{"compound": "CeO4Sn", "space_group": "P4/mmm", "system": "1:1 superlattice", "method": "HSE06", "enthalpy of formation [eV atom⁻¹]": -2.4}
{"compound": "CoMn", "space_group": "Cmcm", "method": "MACE-MPA-0 (machine-learned potential)", "enthalpy of formation [eV atom⁻¹]": 0.0}